Simulation summary

* Rh2Cd2B [Cmcm]: r2SCANh magnetization M 0.00 Bohr magnetons per atom
* Y16C7BiS8 [P-1]: HSE06 hybrid DFT magnetization M 0.00 Bohr magnetons per atom
* Mg6Al7 [R-3m]: r2SCAN meta-GGA magnetization M 0.00 Bohr magnetons per atom
* ordered CsLiPSe3 [C2/m]: r2SCAN meta-GGA magnetization M 0.00 Bohr magnetons per atom
* Na2P2S6 [P21/m]: r2SCAN meta-GGA magnetization M 0.00 Bohr magnetons per atom
* Ga2AsSe [P4/mmm]: DFT (PBEsol) magnetization M 0.00 Bohr magnetons per atom
* Mn3Ni20P6 [Fm-3m]: r2SCAN meta-GGA magnetization M 0.51 Bohr magnetons per atom
* Pd12Cu6Ga [R-3]: r2SCAN meta-GGA magnetization M 0.00 Bohr magnetons per atom
* GaSiSb [P-3m1]: r2SCAN+rVV10 magnetization M 0.00 Bohr magnetons per atom
* ordered Ga0.5Al0.5As0.5P0.5 [I212121]: r2SCAN meta-GGA magnetization M 0.00 Bohr magnetons per atom
* Hf4CN3 [R-3m]: r2SCAN-L magnetization M 0.00 Bohr magnetons per atom
* BaMg2Ga2N4 [P4/m]: r2SCAN meta-GGA magnetization M 0.00 Bohr magnetons per atom
* V4Ga2CN [P-3m1]: r2SCAN meta-GGA magnetization M 0.00 Bohr magnetons per atom
* Li24Nb7AsO32 [R3m]: HSE06 hybrid DFT magnetization M 0.00 Bohr magnetons per atom
* antiperovskite Mn3InN [Pm-3m]: r2SCAN+rVV10 magnetization M 0.69 Bohr magnetons per atom [experiment: saturation moment per atom = 0.618 μB (perovskite, ferromagnetic, per Mn atom)]
* KAu4Sn2 [I-4c2]: r2SCAN meta-GGA magnetization M 0.00 Bohr magnetons per atom
* Sn3WO6 [C2/c]: r2SCAN meta-GGA magnetization M 0.00 Bohr magnetons per atom
* Bi3Mn2O6Cl [P2/c]: r2SCAN+U+rVV10 magnetization M 0.00 Bohr magnetons per atom
* Sb4(BO4)(PO4)3 [Cm]: vdW-DF-cx magnetization M 0.00 Bohr magnetons per atom
* Y4CoGa12 [Im-3m]: r2SCAN meta-GGA magnetization M 0.00 Bohr magnetons per atom
* La8TaV7O32 [P1]: HSE06 hybrid DFT magnetization M 0.00 Bohr magnetons per atom
* Sr5Bi3O12 [P-1]: r2SCAN meta-GGA magnetization M 0.00 Bohr magnetons per atom
* Gd3Pd2In3 [P-62m]: r2SCAN meta-GGA magnetization M 0.00 Bohr magnetons per atom
* Li4MnW3O12 [P2]: r2SCAN+U magnetization M 0.00 Bohr magnetons per atom
* α-quartz-type BAsO4: r2SCAN meta-GGA magnetization M 0.00 Bohr magnetons per atom
* Rb4OI [Cmcm]: r2SCAN+rVV10 magnetization M 0.00 Bohr magnetons per atom
* KTlCO3 [P-3m1]: r2SCAN+rVV10 magnetization M 0.00 Bohr magnetons per atom
* La3NdO6 [R-3]: HSE06 hybrid DFT (remark: 4f moments left out) magnetization M 0.00 Bohr magnetons per atom
* Ca2NF [I41/amd]: HSE06 hybrid DFT magnetization M 0.00 Bohr magnetons per atom
* ordered Cu2MgGeTe3.75S0.25 [Cm]: HSEsol magnetization M 0.00 Bohr magnetons per atom
* La2CSe [R-3m]: HSE06 hybrid DFT magnetization M 0.00 Bohr magnetons per atom
* Mg2HgSe3 [Cc]: r2SCAN+rVV10 magnetization M 0.00 Bohr magnetons per atom